{"formula": "gaseous CoCl2(PMe3)", "case": "name: dichloro(trimethylphosphine)cobalt", "xc": "ωB97X-D3(BJ)", "Hirshfeld ρ_spin(PMe3)": 0.11}